LAK on r²SCAN geometries predicts that an O atom (bonded to 1 Ga and 2 Zn; 3.65 Å from the defect) at interstitial H (charge +1; as a hydroxyl; nearest metals In at 2.6 Å, Zn at 2.7 Å, In at 2.8 Å, Ga at 3.0 Å and In at 3.1 Å) in amorphous InGaZnO4 of low density (5.53 g/cm³) (remark: such values missed their lab check; a learned potential made the glass) has a ¹⁷O quadrupolar coupling constant C_Q of 4.55 MHz.